DFT results

geikielite (magnesium titanium trioxide), (0001) facet, thickness t = 4.6 Å by PBE+U → electron affinity 1.30 eV
ordered Na2Zn0.5Cd0.5S2 (I222, no. 23), (001) facet, thickness t = 10.9 Å by r²SCAN → electron affinity 2.31 eV
SrSnO2 (P2_1/m, no. 11), (010) facet, thickness t = 6.6 Å by GGA-PBEsol → electron affinity 1.85 eV
spinel titanium disulphide, (001) facet, thickness t = 4.9 Å by GGA-PBE → electron affinity 5.28 eV
rock-salt lithium chloride, (001) facet, thickness t = 7.6 Å by revTPSS → electron affinity 0.95 eV
PbZnSSe (P3m1), (11-20) surface, 3.9 Å film by GGA-PBEsol (remark: doubtful: the cells may differ in a second way, such as a distortion that only some of them made, so their differences needn't come from the stated change) → electron affinity 2.46 eV
magnesium silicon nitride (MgSiN2) (R3m, no. 160), (11-20) facet, thickness t = 9.3 Å by PBE+D3(BJ) → electron affinity 3.18 eV
orthorhombic tridymite (silicon(IV) oxide) (C222_1, no. 20), (110) facet, thickness t = 4.4 Å by GGA-PBE → electron affinity 2.97 eV [experiment: SiO2 (amorphous): electron affinity 0.9 eV (300 K, approximate)]
Hg2P3Cl (C2/c, no. 15), (001) facet, thickness t = 11.2 Å by PBE+D3 → electron affinity 4.77 eV
2H-CuAlO2 (P63/mmc), (11-20) surface, 7.1 Å film by GGA-PBEsol → electron affinity 3.18 eV
tetragonal barium dioxide (I4/mmm, no. 139), (001) facet, thickness t = 3.4 Å by GGA-PBE → electron affinity 1.66 eV
elemental silicon (Si) (C2/m, no. 12), (110) facet, H-capped slab of thickness 10.2 Å by LDA → electron affinity 3.45 eV
orthorhombic lithium selenoindate, (010) facet, thickness t = 8.6 Å by PBE0@PBE → electron affinity 3.63 eV
W2MoS6 (Cm), sheet, 1 layer by optB88-vdW → electron affinity 4.12 eV
AlAs (Pa-3), (001) surface, 3.5 Å film by HSE06@PBE → electron affinity 3.43 eV [experiment: AlAs (zincblende, F-43m): electron affinity 3.5 eV (298 K)]
MoSSe (Pm, no. 6), free-standing 2D crystal, 2L by LDA (remark: doubtful) → electron affinity 4.56 eV
ordered AlP0.75As0.25 (Cm, no. 8), (010) facet, thickness t = 7.9 Å by HSE06@PBE → electron affinity 4.00 eV
GeYSbTe4, neutral Sb on the Y site (Sb_Y) in a sheet, 28-atom simulation cell by r²SCAN (remark: doubtful) → electron affinity 3.93 eV
4H-Ge (P63/mmc), (0001) surface, 13.3 Å film, hydrogen-capped by rSCAN → electron affinity 3.95 eV
AuBr, Te substituting for Br in a sheet, 12.5% Te by HSE06 (remark: doubtful) → electron affinity 5.39 eV
SnSSe (P6_3mc, no. 186), free-standing 2D crystal, 4L by LDA (remark: doubtful) → electron affinity 6.02 eV
ordered Sn0.5Ge0.5SSe (Cm, no. 8), free-standing 2D crystal, 1-layer-thick film by PBE+D3(BJ) → electron affinity 5.54 eV
Na2CdSnTe4 (I-42m, no. 121), (100) facet, thickness t = 4.1 Å by HSE06@PBE → electron affinity 3.89 eV
zirconium triselenide (ZrSe3) (P2_1/m, no. 11), free-standing 2D crystal, 1-layer-thick film by PBE+D3(BJ) → electron affinity 4.94 eV
thortveitite-type Cd2As2O7 (C2/m), (110) surface, 16.4 Å film by GGA-PBEsol → electron affinity 5.42 eV
aluminium monoselenide (AlSe) (C2/m, no. 12), free-standing 2D crystal, 2L by r2SCAN+D4 → electron affinity 3.42 eV
ordered Ga0.5Al0.5P0.5Sb0.5 (P3m1, no. 156), (11-20) facet, thickness t = 16.4 Å by HSE06 → electron affinity 3.84 eV
MnPtSeS3, free-standing 2D crystal by LDA (remark: doubtful) → electron affinity 5.92 eV
Ga3PAs2 (I-4m2, no. 119), (100) facet, thickness t = 7.9 Å by PBEsol+D3 → electron affinity 4.13 eV
Ga3AsSb2 (Imm2, no. 44), (100) facet, thickness t = 4.2 Å by WC → electron affinity 3.68 eV
ScHO2 (Cmc2_1, no. 36), free-standing 2D crystal, 2L by HSE06 → electron affinity 0.89 eV
MgInAlO4 (R3m, no. 160), (11-20) facet, thickness t = 8.3 Å by r²SCAN → electron affinity 3.49 eV